At the PET-OMAD-S (machine-learned potential) level, TaW7 (Im-3m) shows an energy of mixing from W and Ta in the Im-3m structure of -37.15 meV/atom, a Poisson's ratio (Hill average) of 0.324, a longitudinal speed of sound in a polycrystal of 4.731 km/s, a transverse speed of sound in a polycrystal of 2.416 km/s and an elastic Debye temperature of 320.5 K.